[r2SCAN] GaKO₂ [I-42d]: holes' distance to the next band at their edge = 0.21 eV
[r2SCAN+rVV10] ClMgSbSr [R-3m]: holes' distance to the next band at their edge = 0.00 eV, holes' least distance to the next band, among the states near their edge = 0.00 eV, distance from the holes' edge to the other spin's = 0.00 eV
[a calculation of effective masses (r2SCAN on HSE06's structure, without spin-orbit coupling)] CaO₄Sb₂ [P4₂/mbc]: holes' distance to the next band at their edge = 0.00 eV
[a calculation of effective masses (r2SCAN on HSE06's structure, without spin-orbit coupling)] kyawthuite (BiSbO4) [C2/c]: holes' distance to the next band at their edge = 0.21 eV